Q: What does RPBE//r²SCAN+rVV10 give for a neutral Be atom on In's site in H-covered, 2×2-reconstructed InP(001) surface (1 H/dimer, cell area 1.39 nm²) (remark: r2SCAN+rVV10 missed its lab check; a carrier lies partly on the slab's underside; may include the trapping of the dopant's carrier)?
A: The segregation energy from the tenth atomic layer to the second atomic layer (negative if favourable) is 0.15 eV, the segregation energy from the tenth atomic layer to the fourth atomic layer (negative if favourable) is -0.44 eV, the segregation energy from the tenth atomic layer to the sixth atomic layer (negative if favourable) is -0.09 eV and the segregation energy from the tenth atomic layer to the eighth atomic layer (negative if favourable) is -0.10 eV.

Q: What does rev-vdW-DF2//r²SCAN+rVV10 give for a neutral Si atom on In's site in H-covered InP(001)-2×2 (one H on each dimer, 1.39 nm² cell) (remark: r2SCAN+rVV10 missed its lab check)?
A: The segregation energy from the tenth atomic layer to the second atomic layer (negative if favourable) is -0.24 eV, the segregation energy from the tenth atomic layer to the fourth atomic layer (negative if favourable) is -0.50 eV, the segregation energy from the tenth atomic layer to the sixth atomic layer (negative if favourable) is -0.13 eV and the segregation energy from the tenth atomic layer to the eighth atomic layer (negative if favourable) is -0.10 eV.